First-principles data

DFT-PBEsol run on orthorhombic MgSn₂O₅ (No. 63), -1% [010] uniaxial strain finished: distance from oxygen to the furthest atom in its first coordination sphere = 2.242 Å, average lateral strain = 0.291 %